First-principles data

compound	space group	functional	density ρ [g/cm³]	energy relative to competing phases [meV/atom]	atomisation energy per atom [eV atom⁻¹]
Au1 O2 Y1	P63/mmc, No. 194	r²SCAN	8.00	59	5.75